Calculated properties

a shorted capacitor of tetragonal (P4mm) BaTiO3 (001) between Rh(001) electrodes (17 cation planes thick, ending in TiO2, fcc Rh strained to fit the film, abrupt single-domain model) was studied in r2SCAN+rVV10 (remark: not checked against measurements; carriers spilled into the film in r2SCAN+rVV10, so barriers and fields reflect a pinned band edge, not the interface), where its out-of-plane electric field in the film (negative when opposite to the polarization) equals -2.0 MV/cm.
V_O–S complex near the a-Al2O3/a-InGaZnO4 interface (depth in a-InGaZnO4 = 6.4 Å, relative to interface 1) was studied in HSE06 hybrid DFT (remark: one site in one model; a metastable level; its depth differs with its charge; this method missed its lab check), where its (+1/0) charge transition level above the a-InGaZnO4 VBM equals 1.17 eV.
Al(CH3)I(ads) → AlI(ads) + CH3(ads) on mixed-terminated (Al/Sc) Al3Sc(111) was studied in RPBE//rev-vdW-DF2, where its Ea from the adsorbed reactant equals 1.21 eV.
WOCl4 adsorbed on a full inhibitor layer of butanethiol (bound by BuSH → C4H9* + S* + ½ H2; 2.7 per nm²), less one molecule per cell, on bare W(110) slab (slab cell with a surface area of 1.48 nm²) was studied in transition-state theory on rev-vdW-DF2//r2SCAN+rVV10 (remark: not checked against measurements; with estimated vibrations), where its Arrhenius E_des for intact molecular desorption at 400 °C equals 3.43 eV, its decadic logarithm of the molecular desorption rate constant in s⁻¹ at 250 °C equals -15.4, its decadic logarithm of the molecular desorption rate constant in s⁻¹ at 400 °C equals -8.0 and its decadic logarithm of the molecular desorption rate constant in s⁻¹ at 550 °C equals -3.3.
atomic O adsorbed on α-cristobalite SiO2(101) with 4.9 Si-CH3 per nm² (coverage 0.61 per nm²) was studied in r2SCAN+rVV10 (remark: not checked against measurements; at best metastable, as a reacted form is lower in r2SCAN+rVV10), where its Ead (negative values indicate attraction to the surface) equals -0.21 eV and its E_ads (vs. ½ O2) equals 2.62 eV.
Within rev-vdW-DF2, the surface reaction CH2_ads → CH_ads + H_ads on tetragonal MoSi2(110) terminated by both Mo and Si atoms (remark: this method missed its lab check) is found to have an Ea from the adsorbed reactant of 0.17 eV.
the dissociation of an isolated GaF3(CO) molecule into GaF2(CO) and F⁻ upon capture of a free electron was studied in ωB97M-V//ωB97X-D3(BJ) (remark: not checked against measurements), where its 0 K thermochemical limit for the reaction equals 2.02 eV.
A Zn atom (bonded to 4 O; to 5 O without the defect; 3.95 Å from the defect) at an O vacancy (charge +2; the missing O was bonded to 2 In and 2 Zn; nearest metals In at 1.8 Å, Zn at 2.2 Å, Zn at 2.5 Å, In at 2.9 Å and Zn at 3.2 Å) in amorphous In-Zn oxide (In:Zn = 1:5) was studied in r2SCAN meta-GGA (remark: not checked against measurements; a learned potential made the glass; without the cell's charged background, about 0.2 eV higher per unit of positive charge; with the core hole its sign may differ), where its ΔEB(Zn 1s, initial state) with respect to the pristine-film Zn average equals -0.23 eV and its initial-state Zn 1s core-level binding energy shift relative to the same atom in the defect-free structure equals 0.11 eV.
Within HSE06-D3(BJ)//r2SCAN+rVV10, an inhibitor layer of ethanol (bound by EtOH + OH* → C2H5O* + H2O) on amorphous WO3 with 4.1 OH/nm² (model of the native oxide on W) (slab cell with a surface area of 1.46 nm²) (remark: r2SCAN+rVV10 missed its lab check on layers' densities and losses; one patch of a glass that a learned potential made; this layer may not form) is found to have an incremental reaction energy per molecule from 0 to 0.7 molecules per nm² of -0.38 eV, an incremental reaction energy per molecule from 0.7 to 1.4 molecules per nm² of -0.47 eV, an incremental reaction energy per molecule from 1.4 to 2 molecules per nm² of -0.22 eV and an incremental reaction energy per molecule from 2 to 2.7 molecules per nm² of -0.14 eV.
one Sb atom on free-standing graphene with a divacancy whose 4 rim atoms are replaced by N was studied in rev-vdW-DF2 on r2SCAN+rVV10 geometries (remark: not checked against measurements), where its Eb for penetration through the sheet, from the landing site equals 3.32 eV.
A Cl atom (bonded to Si, and to Mo of the surface; one of 3 alike) of intact adsorbed SiCl4 on Mo(110) (clean surface) (adsorbed at an areal density of 0.89/nm²) was studied in r2SCAN on r2SCAN+rVV10 geometries (remark: at best metastable, as a reacted form is lower), where its ground-state q_Bader(Cl) equals -0.76 e, its QTAIM charge of Cl in the presence of the core hole, including the hole's charge equals -0.19 e and its core-hole-induced increase in the adsorbate's Bader electron count (overestimates CT) equals 0.66.
o-HfO2:Ce (Pca2₁, 6.25% of cations) with the dopants filling successive neighbouring cation planes stacked along [010] (zero stress, Hf30Ce2O64 supercell, homogeneous switching via Pbcm with O atoms crossing the cation planes) was studied in r2SCAN+rVV10 (remark: not checked against measurements), where its barrier height for polarization switching equals 168.3 meV per formula unit, its relative energy of the reversed state (initial state = 0, dopants not redistributed) equals -0.1 meV per formula unit and its half the switched polarization along c equals 68.9 μC/cm².
Within rev-vdW-DF2//r2SCAN+rVV10, the reaction N2H4 → NHNH2* + H* (dissociative adsorption) on uncovered Ru(0001) surface (lateral cell area of 1.01 nm²) (remark: not checked against measurements) is found to have an adsorption energy before reaction (negative if bound) of -1.72 eV and a reaction energy from separated reactants to product of -2.45 eV.
SiClI* on mixed Ru/Si-terminated RuSi(110) (CsCl structure) was studied in rev-vdW-DF2, where its net Bader charge of the adsorbate equals 0.11 e, its ΔΦ (after minus before adsorption) at one adsorbate per 0.97 nm² equals 0.31 eV and its highest harmonic vibrational frequency of the adsorbate equals 493 cm⁻¹.
Within B2GP-PLYP-D3(BJ)//ωB97X-D3(BJ), the gas-phase ion-pair formation e⁻ + HfCl2(OtBu) → HfCl(OtBu)⁺ + Cl⁻ + e⁻ (remark: not checked against measurements) is found to have a 0 K thermochemical limit for the reaction of 8.20 eV.
Within PBEsol on rescaled r2SCAN geometries, a free-standing 0.75 nm thick (100) film of RuAl (space group Pm-3m) (5 atomic layers, both faces Al-terminated, with 5.6 Cl atoms/nm² adsorbed in an ordered layer on the top face, 300 K, current along [011]) (remark: not checked against measurements) is found to have a ballistic Landauer conductance per width of 6.01 G₀/nm, a ballistic Landauer conductance per cross-sectional area G/A of 0.626 ×10¹⁵ S/m², a bulk-normalized ballistic conductance per area of 0.457, a relative conductivity σ/σ_bulk (constant-τ approximation, same τ for both) of 0.440 and a ballistic conductance relative to the clean film along the same crystal direction of 1.29.